tetragonal HgIn2S4 (mercury indium sulfide) (I-4) by r2SCAN meta-GGA → electron effective mass m* 0.19 mₑ
monoclinic In6Ga2Se5S3 (Pm) by DFT-LDA → electron effective mass m* 0.09 mₑ
tetragonal TaO2Br (tantalum dioxybromide) (P4/mmm) by DFT (PBE) (remark: doubtful) → electron effective mass m* 0.40 mₑ
ordered W0.25Mo0.75S2, nanosheet, uniaxially strained by +1.5% along a shortest lattice vector by r2SCAN meta-GGA → electron effective mass m* 0.39 mₑ